Simulation summary

[r²SCAN-D4//ωB97X-D3(BJ)] gas-phase dissociative ionization e⁻ + SnMe(NMe2) → Sn(NMe2) + CH3⁺ + 2 e⁻ (remark: not checked against measurements): E_th (thermochemical, 0 K) = 12.39 eV
[HSE06 on r²SCAN geometries] a-GaZnO (Ga:Zn = 1:5), O atom (bonded to 1 Ga and 2 Zn; 3.00 Å from the defect) at interstitial H (charge -1; as a hydroxyl; nearest metals Zn at 2.5 Å, Zn at 2.6 Å, Zn at 2.7 Å, Zn at 3.0 Å and Zn at 3.0 Å) (remark: such values missed their lab check; a learned potential made the glass; it may ionize in a larger cell; metals trap two of the electrons, and in HSE06 such forms are almost never as stable as charge +1): nuclear quadrupole coupling constant C_Q of ¹⁷O = 4.92 MHz
[LAK on r²SCAN geometries] non-crystalline In–Ga–Zn oxide with [In]:[Ga]:[Zn] = 5:1:3, O atom (neighbours Ga at 1.85 Å (which has 5 O), In at 2.12 Å (5 O), In at 2.12 Å (4 O); 3.27 Å from the defect) at an O vacancy (charge +1; the missing O was bonded to 3 In and 1 Zn; nearest metals In at 1.9 Å, In at 2.1 Å, In at 2.7 Å, Zn at 2.7 Å and In at 3.6 Å) (remark: a learned potential made the glass; it may ionize in a larger cell; this form is never the stable one in HSE06): N_s↑ − N_s↓ in the atom's PAW sphere = 0.004 electrons, p spin population ρ_p inside the atom's PAW sphere = 0.053 electrons
[HSE06] near-interface C dangling bond (three C–Si back bonds) in polar-face 4H-SiC/SiO2 after Cl addition, 4H-SiC(000-1) C-face/SiO2, interface no. 2, 0.9 Å on the semiconductor side (remark: one site in one model): total spin magnetization in charge state 0 = 0.00 Bohr magnetons, d_min of the Cl atom (bond to C, q = 0) = 1.791 Å, IAO-based partial atomic charge on Cl at total charge 0 = 0.03 e
[rev-vdW-DF2] clean monoclinic HfO2(-111) surface, band of the antisymmetric C-H stretch of CH3 bonded to Si (6 modes per cell) at the reacting site after the step SiMe3(NMe2) → SiMe3* + NMe2*, cell area 1.3 nm² (remark: the product may have lower forms): average bond length for the stretching mode = 1.103 Å
[optB88-vdW//rev-vdW-DF2] surface reaction SiH2_ads → SiH_ads + H_ads on single-crystal Ni(111) (remark: the same calculation in rev-vdW-DF2 missed its lab check): E_a from the adsorbed reactant = 0.02 eV
[binary-encounter-Bethe (BEB) theory on Hartree-Fock orbitals with an ωB97M-V threshold] gaseous BCl(NEt2), name: chloro(diethylamido)boron (remark: not checked against measurements): total EI cross section (8 eV) = 0.0578 Å², total EI cross section (10 eV) = 0.343 Å², total EI cross section (12 eV) = 0.752 Å², total EI cross section (15 eV) = 2.03 Å², total EI cross section (20 eV) = 5.73 Å², total EI cross section (30 eV) = 11.4 Å²
[HSE06 + one-dimensional multiphonon theory] 4H-SiC, nearest-neighbor V(C)–V(C) pair, on two quasi-cubic C lattice sites, total spin moment 1 μB in the -1 charge state and 0 μB in the -2 charge state (remark: such values missed their lab check badly, and real capture can be far faster): direct multiphonon-emission cross section for conduction-band electron capture at room temperature, q = -1 = 1e-16 cm², direct multiphonon-emission cross section for conduction-band electron capture at 150 K, q = -1 = 3.2e-17 cm², direct multiphonon-emission cross section for conduction-band electron capture at 450 K, q = -1 = 1.5e-16 cm², direct multiphonon rate coefficient for electron capture at room temperature into the defect with initial charge q = -1 = 2e-09 cm³/s, E_σ for electron capture near 300 K, initial charge state q = -1 = 0.03 eV
[r²SCAN+rVV10] Cl-adsorbed Ag(100) (θ = 0.8 Cl/nm², initially adsorbate-free surface), reaction 1/2 Cl2(g) → Cl(surface), 1.33 nm² surface cell (remark: this method missed its lab check): avg. reaction energy, zero to current coverage = -2.17 eV
[transition-state theory on HSE06-D3(BJ)//r²SCAN+rVV10] amorphous Al2O3 surface with an OH density of 7.2 nm⁻², reaction MoCl5 → MoCl4* + Cl* at a full inhibitor layer of 1-octanethiol (bound by OctSH + OH* → C8H17S* + H2O; 4.5 per nm²), cell footprint 1.11 nm², gas pressure set to 10 Pa (remark: not checked against measurements; from a constrained structure, not a true saddle; its electronic state is in doubt; one patch of a glass that a learned potential made; the final products' energy is unknown; the slab has a lower form; with estimated vibrations): lg(r_net / s⁻¹) per site, competing pathways excluded, T = 250 °C = -22.5, lg(r_net / s⁻¹) per site, competing pathways excluded, T = 400 °C = -18.1, lg(r_net / s⁻¹) per site, competing pathways excluded, T = 550 °C = -15.2
[r²SCAN+rVV10 with PBEsol's Born charges and ε∞] a (100) superlattice of rutile TiO2 and ZrO2, 1 and 3 cation planes in turn, stress-free, space group P2, the ideal rutile cell's axes, single domain at 0 K and fixed strain (remark: this method missed its lab check; the cell is polar, so this may be a frozen ferroelectric's response; undoped rutile TiO2 comes out much too soft): ⟨ε_s⟩ = 34.9, static dielectric constant along the stacking direction = 36.6, zero-frequency relative permittivity along a = 36.6, static relative permittivity along the b axis = 37.6, static dielectric constant along c = 30.5
[ωB97M-V/SMD//B3LYP-D4] H2SO4-assisted hydrolysis of the Si–O bond in Si(CH3)(OH)2-OSiH3 (a low-k organosilicate cluster model) in aqueous solution, extra explicit H2O: 3, etchant: 1 mol/L, preassociated, mechanism: associative (remark: this method missed its lab check): Gibbs energy change ΔG for forming the prereaction complex from the separated reactants at 25 °C = 21.2 kJ mol⁻¹, ΔG of TS1 for Si-O bond formation at 25 °C with respect to the separate reactants = 70.8 kJ mol⁻¹, Gibbs free energy at 25 °C of adduct intermediate Int1 referenced to the infinitely separated reactants = 66.4 kJ mol⁻¹, free energy of the hydrogen-transfer transition state TS2 with respect to the isolated reactants at 25 °C = 69.1 kJ mol⁻¹, free energy of intermediate 2 (an adduct) with respect to the isolated reactants at 25 °C = 67.6 kJ mol⁻¹, free energy of the third transition state (Si-O bond breaking with hydrogen transfer) with respect to the isolated reactants at 25 °C = 76.3 kJ mol⁻¹